compound & system & theory & remark & impurity segregation energy at its preferred segregation site, relative to its preferred site in bulk rhodium (negative if bound) [eV] \\
\hline
F at the Σ11 (113)[1-10] symmetric tilt grain boundary in fcc Rh & 1.19 solute atoms per nm² & RPBE & the same calculation in r2SCAN missed its lab check & -0.74 \\